Q: What does r2SCAN+rVV10 give for bare Ag(111) following oxygen adsorption, 4.6 × 10¹⁴ cm⁻² O added (0.86 nm² cell) (remark: a rebuilt layer, which a real surface needn't reach; this method missed its lab check on level shifts)?
A: The work function is 5.65 eV and the change in work function from the unmodified surface is 1.14 eV.

Task: estimate the RPBE//rev-vdW-DF2 result for the reaction Pt(CH3)3(Cp)* → Pt(CH2)(CH3)2(Cp)* + H* on Si-terminated PtSi(011) (axes b < a < c) precovered with 3.8 N(CH3)2 per nm² (1.58 nm² cell) (remark: the reactant is unbound in this method, so this means little).
Answer: activation barrier from the adsorbed reactant 2.14 eV